cadmium sulfide [No. 160], point defect P_S (site 3 of 3), 1/12 substitution by LDA (remark: doubtful: the moment doesn't fit the electron count, so bands are partly filled on this k-mesh) → net spin moment of the cell 0.554 μB, largest spin moment on one atom 0.100 μB
SrMgBiI [R-3m], sheet, 1 layer by rVV10 → ionization energy 4.99 eV
InRu4Nb3 [No. 166], vanadium incorporated on the Nb sublattice (8-fold site), 1/12 substitution by PBEsol → substitution energy 0.07 eV
NbTaTi2C4 [No. 47], neutral point defect Nb_Ta, relative to the pure elements, supercell of 32 atoms by OFR2 (remark: doubtful: it includes the strain energy of another functional's geometry) → defect formation energy 0.16 eV
Ni2Pt2Co [No. 107], neutral point defect Pt_Co, supercell size: 25 atoms by PBEsol+DMFT → largest lasting moment of a d shell in the paramagnet 1.379 μB, largest instantaneous moment of a d shell 1.819 μB
Ba4PdAu [C2/c] by optB88-vdW → density of states within about 0.4 eV of the Fermi level 0.687 states/eV per atom
AuO [C2/c] by PBEsol → volume 15.9 Å³/atom
Cd7S5Se2 [No. 119] by vdW-DF2 → calculated widest gap near the Fermi level 0.649 eV, calculated gap between filled and empty levels 0.649 eV
GaY3O [No. 63] by HSEsol+SOC → density of states within about 0.4 eV of the Fermi level 0.546 states/eV per atom
Cu2GaAlO4 [Imm2], Pb substituting for Cu (site 2 of 3), 1 in 8 by vdW-DF3-opt1 (remark: doubtful: it includes the strain energy of another functional's geometry) → substitution energy 1.23 eV
wurtzite magnesium sulfide [No. 186], (11-20) slab, 14.1 Å thin film by HSE06 → ionization energy 7.18 eV
Nb13Ta3 [No. 38], neutral point defect V_Nb (site 2 of 7), supercell size: 32 atoms by HSE06 → density of states within about 0.4 eV of the Fermi level 1.040 states/eV per atom
NbAgIn2 [P4/mmm], Li substituting for Ag, 1 in 8 by r2SCAN → lattice constant a 4.370 Å, lattice constant c 4.040 Å, mean distance from the doped site to its 12 nearest neighbours 2.999 Å, change in volume per atom -0.317 %
CoMn2V [No. 225] by LDA (remark: doubtful) → density of states within about 0.2 eV of the Fermi level 1.079 states/eV per atom, mean Fermi velocity 1.931 10⁵ m/s, spin polarisation near the Fermi level 33.97 %, largest spin moment on one atom 2.159 μB
CaHCl2 [P-1], Br substituting for Cl (site 1 of 2), 1 in 20 by HSE06 → lattice constant a 4.139 Å, lattice constant b 7.172 Å, lattice constant c 9.304 Å, mean distance from the doped site to its 3 nearest neighbours 2.914 Å, change in volume per atom 1.110 %
Zn2CuTa [No. 99], point defect Hg_Zn (next to 4 Ta and 8 Zn), 1/16 substitution by r²SCAN+SOC → density of states within about 0.4 eV of the Fermi level 0.387 states/eV per atom
V3Co [Pm-3n], Fe substituting for V, 1 in 24 by r2SCAN → lattice constant a 4.602 Å, mean distance from the doped site to its 14 nearest neighbours 2.654 Å, change in volume per atom -0.862 %
ReNbS4 [No. 2], point defect Bi_Nb, 1/6 substitution by LDA (remark: doubtful: it includes the strain energy of another functional's geometry) → substitution energy 4.07 eV
Ti6Cu4In5Pb [Amm2] by HSE06 → calculated band gap 0.00 eV
RbAgS3 [C2/c] by PET-OMat-S (machine-learned potential) → volume 29.0 Å³/atom
K2H2FeOF5 [C2/c], Cs substituting for K, 1 in 8 by r2SCAN → substitution energy 0.14 eV
In5P2As3 [No. 119] by PET-OMat-S+D3(BJ) (machine-learned potential) → bulk modulus 57 GPa
SnMn3Ge2 [No. 191], point defect Al_Sn, 1/6 substitution by PET-OMat-S (machine-learned potential) → substitution energy 0.05 eV
GaNi2AgF8 [No. 65], neutral point defect V_F (4-fold site), relative to the pure elements, supercell of 24 atoms by r2SCAN → defect formation energy 3.55 eV
AlRh4Mg2Si [No. 123] by PBEsol+DMFT → largest lasting moment of a d shell in the paramagnet 0.016 μB, largest instantaneous moment of a d shell 1.079 μB, mass enhancement of the quasiparticles 1.084
potassium orthostannate [No. 2] by EV93 → calculated widest gap near the Fermi level 2.924 eV, calculated gap between filled and empty levels 2.924 eV
Na2KSbCl6 [No. 146], point defect Sr_Na (site 1 of 2), 1/8 substitution by PBEsol → net spin moment of the cell 1 μB, largest spin moment on one atom 0.125 μB
Ni4PdMn [No. 2] by HSE06 → net moment 1.31 μB/atom
MgSc3Fe2 [P4/mmm] by r2SCAN → lattice constant a 3.151 Å, lattice constant c 10.76 Å, density 4.210 g/cm³, mean distance to the nearest neighbour 2.734 Å, shortest distance between two atoms 2.629 Å
CoIrFe4Ge2 [No. 115], point defect Si_Ge, 1/8 substitution by PET-OMat-S (machine-learned potential) → substitution energy -0.81 eV
NbTi3 [No. 38] by HSE06 → calculated band gap 0.00 eV; vs expt.: NbTi3 (phase not stated): band gap = 0 eV (a metal, no gap)
Cs2CrF6 [Fm-3m], (110) surface, 9.4 Å film by PBEsol → surface energy 0.14 J/m2